Simulation summary

orthorhombic Rh2CoNiTiAl3 (Amm2) by PET-OMat-S (machine-learned potential) (remark: doubtful: the cell and its end members may not have kept one structure) => energy relative to the composition-weighted average of Rh2CoNiAl4 and Rh2CoNiTi4 in their P4/mmm forms -24.68 meV atom⁻¹